Simulation summary

r2SCAN predicts that Mg3NiPt2 (space group Cmmm) has a cell volume per atom of 15 Å^3/atom.
r2SCAN gives MoMn3N (space group Pm-3m) a cell volume per atom of 12 Å^3/atom.
r2SCAN predicts that Ni3Pt4In (space group Pmma) has a cell volume per atom of 14 Å^3/atom.
r2SCAN predicts that ScNi3 (space group Pm-3m) has a cell volume per atom of 12 Å^3/atom.